DFT results

With LDA+U, we obtain for BaCoF6 (R-3m) a net magnetic moment of 0.63 μB per atom.
With DFT (PBEsol), we obtain for hcp Fe (P63/mmc) (spins parallel) a net magnetic moment of 0.00 μB per atom. As measured, Fe (Im-3m) has a saturation moment per atom of 2.22 μB (from saturation magnetisation).